* polar orthorhombic (Pca21) HfO2 with Gd on 6.25% of the cation sites and compensating vacancies on 1.56% of the O sites, clamped to the polar phase's (111) plane at -2% biaxial strain, in its own lowest orientation, one quasi-random Hf30Gd2O63 cell: r2SCAN+rVV10 mean Bader charge of Gd 2.19 e, mean Bader charge of Hf 2.72 e, mean Bader charge of O -1.36 e